Computed values

Q: What does r2SCAN give for the (221) surface of Heusler InMgNi2 (spin polarisation off)?
A: The work function is 4.01 eV.

Task: estimate the r2SCAN result for the (20-23) surface of NiAs-type titanium monoantimonide (space group P63/mmc).
Answer: work function 4.24 eV